Computed values

DFT (PBEsol) run on C14 Laves phase CsNa2 [P63/mmc], r2SCAN structure finished: ⟨v_F⟩ = 5.28 ×10⁵ m/s
r²SCAN+rVV10//rev-vdW-DF2 run on CO-covered Ni/Si-terminated NiSi(010) (b < a < c setting), A = 1.16 nm² (remark: not checked against measurements) finished: average E_ads at 12.1 adsorbates/nm², negative for exothermic adsorption = -1.06 eV, average E_ads at 13.9 adsorbates/nm², negative for exothermic adsorption = -0.93 eV
optB88-vdW//rev-vdW-DF2 run on the reaction N2* → 2 N* on Si-terminated HfSi(210) (axes b < c < a) (remark: not checked against measurements) finished: ΔE_rxn (species adsorbed separately) = -2.00 eV
r²SCAN ΔSCF on r²SCAN+rVV10 geometries run on bare NiAl (110) substrate, surface Ni atom (bonded to 6 Al and 4 Ni, and to Hf of the adsorbate; 0.1 Å below the adsorbate-free surface's top heavy atom) beside intact adsorbed Hf(NMe2)4, adsorbed at a surface density of 1.08 × 10¹⁴ per cm² (remark: its lab check passed, but had no case like this) finished: Ni 2p3/2 core-level binding energy relative to E_F (calibrated against one experimental peak) = 853.04 eV, ΔBE(Ni 2p3/2) vs. the substrate peak = 0.17 eV, Ni 2p3/2 BE shift from the substrate line (initial-state part only) = 0.14 eV, Ni 2p3/2 final-state shift vs. the substrate line = 0.03 eV
r²SCAN+rVV10 run on bare TiN (100) substrate, N atom (bonded to 2 C and Si, and to Ti of the surface) of intact adsorbed SiMe3(NMe2), adsorbed at a surface density of 0.86 × 10¹⁴ per cm² finished: N-C bond distance = 1.48 Å, N-Si bond distance = 1.79 Å, adsorbate–surface N–Ti bond length = 2.53 Å, height h above the top non-H atom of the adsorbate-free slab = 2.5 Å
rev-vdW-DF2//r²SCAN+rVV10 run on clean W(110) surface after uptake of 10.6 F atoms/nm², reaction F(g) → F(surface), cell area 0.85 nm² (remark: r2SCAN+rVV10 missed its lab check) finished: cumulative average reaction energy up to this coverage, starting from zero = -5.10 eV
DFT (r2SCAN) run on a-InGaZnO (In:Ga:Zn = 2:3:1), In atom (bonded to 5 O; to 6 O without the defect; 2.18 Å from the defect) at an O vacancy (charge +2; the missing O was bonded to 1 In and 2 Ga; nearest metals In at 2.2 Å, Ga at 2.2 Å, Ga at 2.3 Å, In at 3.4 Å and Zn at 3.4 Å) (remark: such values missed their lab check, which had only other elements; a learned potential made the glass) finished: ¹¹⁵In NMR quadrupolar coupling parameter C_Q = -188 MHz, electric-field-gradient (EFG) asymmetry η = 0.66
harmonic transition-state theory on rev-vdW-DF2 run on H2O_ads + O_ads → 2 OH_ads over RuAl(100) with Al termination (remark: this method missed its lab check on barriers; no saddle, as the path falls straight to the products) finished: log10 of the forward reaction rate per site in s⁻¹ at unit coverages and 200 °C = 13.0, log10 of the forward reaction rate per site in s⁻¹ at unit coverages and 300 °C = 13.1, log10 of the forward reaction rate per site in s⁻¹ at unit coverages and 400 °C = 13.1, 300 °C reverse rate constant per site at unit coverages, log10(k/s⁻¹) = 4.8
LAK on r²SCAN geometries run on In-Ga-O in the amorphous phase (In:Ga at. ratio 3:1), O atom (bonded to 3 In and 1 Ga at 1.87 to 2.24 Å), non-defective cell, melt-quench realization 2 (remark: such values missed their lab check; a learned potential made the glass) finished: ¹⁷O quadrupole coupling C_Q (eQV_zz/h) = -2.41 MHz
r²SCAN+rVV10 run on wurtzite AlN doped with 8.33% Lu on the cation sites, zero stress, one Al44Lu4N48 special quasirandom structure (SQS) finished: cell volume normalized per cation site = 21.61 Å^3, c-to-a ratio = 1.587, average internal cell parameter u, in units of c = 0.3842
hybrid DFT (HSE06) run on an O vacancy with added NH near the interface of amorphous SiO2 on amorphous InGaZnO4 (model 2), 5.7 Å into the amorphous SiO2 from interface 1 (remark: one site in one model) finished: total spin magnetisation in charge state 0 = 0.00 μ_B
rev-vdW-DF2//r²SCAN+rVV10 run on rearranged form of bare C54-TiSi2(001), after adsorbing 3.8 Cl per nm², reaction 1/2 Cl2(g) → Cl(surface), cell area 1.57 nm² (remark: not checked against measurements; a rebuilt layer, which a real surface needn't reach) finished: cumulative average reaction energy up to this coverage, starting from zero = -2.68 eV, mean energy change of the reaction on going from 0.6 nm⁻² to this coverage = -2.69 eV
ωB97M-V//ωB97X-D3(BJ) run on gas-phase dissociative electron attachment e⁻ + Si(OEt)3 → Si(OEt)2⁻ + OEt (remark: not checked against measurements; a structure keeps a stray imaginary mode) finished: reaction threshold energy from thermochemistry at 0 K = 2.91 eV
HSE06 on r²SCAN geometries run on a-InGaZnO (In:Ga:Zn = 3:1:1), Zn atom (bonded to 4 O; 3.78 Å from the defect) at an O vacancy holding two H (charge +2; as one H on metal and a hydroxyl; the missing O was bonded to 3 In and 1 Ga; nearest metals Ga at 1.7 Å, In at 2.3 Å, In at 2.6 Å, In at 2.9 Å and In at 3.3 Å) (remark: such values missed their lab check; a learned potential made the glass) finished: QCC C_Q for Zn-67 = -31.2 MHz
HSE06-D3//r²SCAN+rVV10 run on atomic F adsorbed on amorphous SiO2 with 2.1 OSiMe3 and 2.1 OH per nm², coverage 0.69 per nm², reacted: on 1 Si, CH3 came loose from the slab, and in the surface 1 Si-C bond opened (remark: not checked against measurements; one small patch, and a learned potential made the glass; the surface is metastable, as it has a lower form; other products may be lower) finished: reactive adsorption energy from the gas (negative if exothermic) = -3.00 eV
harmonic transition-state theory on RPBE//rev-vdW-DF2 run on Mo(110)-mediated cleavage of adsorbed cyclo[CH(O)CHCHCHCH] into surface-bound C5H5 and O fragments finished: base-10 logarithm of the forward reaction rate constant in s⁻¹ at 200 °C = 10.6, base-10 logarithm of the forward reaction rate constant in s⁻¹ at 300 °C = 11.1, base-10 logarithm of the forward reaction rate constant in s⁻¹ at 400 °C = 11.4, 300 °C reverse rate constant per site at unit coverages, log10(k/s⁻¹) = -4.2
PBEsol on HSE06 geometries run on all-amorphous Hf0.5Zr0.5O2-on-SiO2 stack, model's 11 Hf atoms bonded to six O in the amorphous Hf0.5Zr0.5O2 in a stack (remark: atoms' shifts narrowly missed their lab check; one small model of the interface; the frozen core made Hf's shifts 21% too large in test molecules) finished: mean initial-state Hf 4f core-level shift (CLS), referenced to the average BE inside the a-Hf0.5Zr0.5O2 = -0.16 eV, minimum initial-state ΔBE(Hf 4f) vs. mean line in the a-Hf0.5Zr0.5O2 interior = -0.47 eV, maximum initial-state Hf 4f core-level shift relative to the mean line inside the amorphous Hf0.5Zr0.5O2 = 0.48 eV
transition-state theory on ωB97M-V//r²SCAN+rVV10 run on amorphous Al2O3 with 7.2×10¹⁴ OH/cm², reaction O-H* + Mo(MeCp)(CO)2(NO) → O-Mo(CO)2(NO)* + MeCpH (Mo(MeCp)(CO)2(NO) = dicarbonyl(methylcyclopentadienyl)(nitrosyl)molybdenum) at a full inhibitor layer of (dimethylamino)trimethylsilane (bound by SiMe3(NMe2) + H* → SiC3H9* + C2H7N; 2.7 per nm²), less one molecule per cell,, lateral cell area 1.11 nm², under 10 Pa of gas (remark: not checked against measurements; an unconfirmed saddle; one patch of a glass that a learned potential made; the slab has a lower form; with estimated vibrations) finished: log10 of the net rate per site in s⁻¹ at 150 °C, ignoring competing reactions = -14.7, log10 of the net rate per site in s⁻¹ at 250 °C, ignoring competing reactions = -12.3, log10 of the net rate per site in s⁻¹ at 350 °C, ignoring competing reactions = -10.7
r²SCAN+rVV10 run on SiMe4 adsorbed on Si0.5Ge0.5(100)-(2×1), with one Cl on each dimer atom, molecular adsorbate, areal density 0.82 nm⁻² (remark: one random arrangement of the alloy) finished: Q_Bader(adsorbate), net = 0.01 e, E_vac(after adsorption) − E_vac(before adsorption) = -0.01 eV
HSE06 on r²SCAN geometries run on amorphous InGaZnO4 of low density (5.53 g/cm³), O atom (neighbours Zn at 1.91 Å (which has 4 O), Zn at 2.07 Å (5 O), In at 2.14 Å (4 O), In at 2.23 Å (5 O); 2.37 Å from the defect) at an O vacancy (charge +1; the missing O was bonded to 2 In and 2 Zn; nearest metals In at 1.9 Å, In at 2.2 Å, Zn at 2.4 Å, Zn at 3.1 Å and Zn at 3.6 Å) (remark: a learned potential made the glass; this form is never the stable one in HSE06) finished: spin-up minus spin-down s-electron count in the atomic PAW sphere = 0.007 electrons, α minus β p-electron population in the atom's PAW sphere = 0.038 electrons
r²SCAN+rVV10 run on free-standing (011) slab of polar orthorhombic (Pca21) HfO2 with 12 cation layers, P_s along c, 1 × (F⁻ adsorbed on the + face, F replacing O on the − face) per cell of area 37 Å² (remark: not checked against measurements) finished: cation Bader charge averaged over cation layer 7 (layer 1 at the positive polar face) = 2.66 e, cation Bader charge averaged over cation layer 8 (layer 1 at the positive polar face) = 2.66 e, cation Bader charge averaged over cation layer 9 (layer 1 at the positive polar face) = 2.66 e, cation Bader charge averaged over cation layer 10 (layer 1 at the positive polar face) = 2.66 e, cation Bader charge averaged over cation layer 11 (layer 1 at the positive polar face) = 2.68 e, cation Bader charge averaged over cation layer 12 (layer 1 at the positive polar face) = 2.61 e
HSE06-D3(BJ)//r²SCAN+rVV10 run on NiF2(110), reaction Ni(CH3)* + F* + CH4(g) → Ni(CH3)2* + HF(g) at a top Ni atom (originally bonded to 5 F), 1.20 nm² cell (remark: not checked against measurements; includes a rearrangement of the surface) finished: ΔE_rxn for the ligand-uptake step = 2.95 eV
scalar-relativistic r²SCAN run on single gas-phase pair of neutral Zn and Cs atoms, lowest-energy electronic solution found finished: splitting between the two lowest-energy electron configurations found (R = 0.5 Å) = 0.91 eV, splitting between the two lowest-energy electron configurations found (R = 0.6 Å) = 0.41 eV, splitting between the two lowest-energy electron configurations found (R = 0.8 Å) = 0.32 eV, splitting between the two lowest-energy electron configurations found (R = 0.9 Å) = 0.68 eV, splitting between the two lowest-energy electron configurations found (R = 1 Å) = 0.79 eV, splitting between the two lowest-energy electron configurations found (R = 1.1 Å) = 0.72 eV
LAK on r²SCAN geometries run on amorphous In-Ga-Zn oxide (In:Ga:Zn = 1:3:6), Zn atom (bonded to 4 O at 1.90 to 2.04 Å) (the lower in coupling of 2 such), defect-free, quenched sample 1 (remark: such values missed their lab check; a learned potential made the glass) finished: QCC C_Q for Zn-67 = 24.2 MHz
ωB97M-V//PBE0-D3(BJ) run on gas-phase reaction AlCl2(NHEt) → AlCl2(NH2) + C2H4 (remark: not checked against measurements) finished: ΔH‡ (298 K), one step = 321.6 kJ/mol, Gibbs activation energy of the one-step reaction at 298 K and 1 bar = 320 kJ/mol, Gibbs activation energy of the one-step reaction at 500 K and 1 bar = 320 kJ/mol, Gibbs activation energy of the one-step reaction at 700 K and 1 bar = 319 kJ/mol
r²SCAN+rVV10 run on monoclinic (P21/c) ZrO2 with Y on 6.25% of the cation sites, Ga on 6.25% of the cation sites and compensating vacancies on 3.12% of the O sites, stress-free, one quasi-random Zr28Y2Ga2O62 cell finished: average low-frequency dielectric constant at constant strain = 19.3, ε_min^S (static, smallest principal value) = 16.7, intermediate principal low-frequency dielectric constant at constant strain, ionic plus electronic = 19.8, highest principal static relative permittivity at constant strain = 21.4
DFT (r2SCAN) run on a-InGaZnO (In:Ga:Zn = 5:1:6), O atom (bonded to 2 In and 2 Zn; to 3 In and 1 Zn without the defect; 2.99 Å from the defect) at an O vacancy holding two H (charge +2; as one H on metal and a hydroxyl; the missing O was bonded to 1 In and 3 Zn; nearest metals Zn at 1.8 Å, In at 2.0 Å, Zn at 2.4 Å, Zn at 2.4 Å and In at 3.6 Å) (remark: not checked against measurements; a learned potential made the glass; includes a lasting rearrangement of the glass; without the cell's charged background, about 0.2 eV higher per unit of positive charge; with the core hole its sign may differ) finished: initial-state ΔBE(O 1s) vs. the O mean in the defect-free film = 0.01 eV, initial-state O 1s core-level binding energy shift relative to the same atom in the defect-free structure = 0.46 eV
r²SCAN-D4//ωB97X-D3(BJ) run on gas-phase dissociative ionization e⁻ + LaMe3 → LaMe2 + CH3⁺ + 2 e⁻ (remark: not checked against measurements) finished: reaction threshold energy from thermochemistry at 0 K = 12.65 eV
rev-vdW-DF2 run on AlH2(N(CH3)2)(a) → AlH2(a) + N(CH3)2(a) on mixed Al/Ir-terminated IrAl (110) (remark: this method missed its lab check) finished: apparent activation barrier, referenced to the gas-phase reactant = -2.68 eV
DFT (PBEsol) run on wurtzite GaN doped with 16.7% La on the cation sites, (0001)-oriented film at +2% biaxial strain, single Ga40La8N48 special quasirandom structure, monodomain (remark: not checked against measurements) finished: C11 = 227 GPa, C12 = 98 GPa, C13 = 91 GPa, C33 = 251 GPa, C44 = 67 GPa
r²SCAN + a Boltzmann size-effect model run on HfNi2Si2 [I4/mmm], single-crystalline, (100) top surface, I ∥ [010], specularity parameter p = 0 at all surfaces (remark: not checked against measurements; its bulk resistivity comes from a calculation that missed its lab check) finished: ρ_film (5 nm, 295 K) = 27.0 μΩ·cm, ρ_film (10 nm, 295 K) = 21.3 μΩ·cm, ρ_film (20 nm, 295 K) = 18.2 μΩ·cm
RPBE//PBE0-D3(BJ) run on the gas-phase reaction SiCl3CH3 → SiCl2CH2 + HCl (remark: the same calculation in ωB97M-V missed its lab check on main-group barriers) finished: enthalpy of activation at 298 K for a single step = 303.5 kJ/mol